Within r2SCAN+rVV10 with HSE06 band edges, a Tl monovacancy in thallium bismuth sulfide [R-3m] (defect formation energy minimized over growth conditions) is found to have an energy of defect formation with the Fermi level at the gap centre of 0.11 eV. Within r²SCAN, Ir8Mn(110) [I4/mmm] (top layer 3 Ir, then MnIr2) is found to have an average surface stress (f_xx + f_yy)/2 (positive in tension) of 3.1 N/m. Within r2SCAN with HSE06 band edges, a Cr-for-Mg substitution in magnesium selenate [Cmcm] is found to have a PL FWHM (300 K, hole capture, initial charge 0) of 0.72 eV. Mn3Pb2O8 [C2/m] was studied in r2SCAN+U+rVV10, where its atomic volume equals 13.0 Å³/atom. Within r2SCAN+rVV10, Bi8Te9(0001) [R-3m] (top layer Te, then Bi, Te, Bi, Te and Bi) is found to have a WF of 4.60 eV. Within HSE06, CH3N5OZn [Pbcm] is found to have a computed E_g (monolayer) of 4.57 eV. IrLa3O7(101) [Cmcm] (top layer O, then O and O, from the bulk band edges) was studied in r²SCAN, where its ionization potential equals 4.96 eV. Within r2SCAN+rVV10, Ba6As2PN(011) [P21/c] (top layer half a layer of Ba, then BaAs, from the bulk band edges) is found to have an ionization potential of 2.35 eV.